Calculated properties

| compound | system | theory | remark | isotropic ²⁷Al hyperfine coupling a [MHz] | axial ²⁷Al hyperfine coupling b (A∥ = a + 2b) [MHz] |
|---|---|---|---|---|---|
| wurtzite AlN | substitutional chlorine impurity at the nitrogen site (Cl(N)), charge -1, spin 1/2, about Cs symmetry, nucleus: Al with 3 N at 1.89 to 1.99 Å and 1 Cl at 2.31 Å, with the most spin | DD-PBE0 on HSE06 geometries | the isotropic part lacks core polarization | 69.1 | 11.2 |
| α-Al2O3 | oxygen self-interstitial (O(i)), charge +1, spin 1/2, about C1 symmetry, nucleus: Al with 6 O at 1.75 to 1.94 Å, 1.76 Å from the atom with the most spin | DD-PBE0 on HSE06 geometries | the isotropic part lacks core polarization | -23.8 | 1.45 |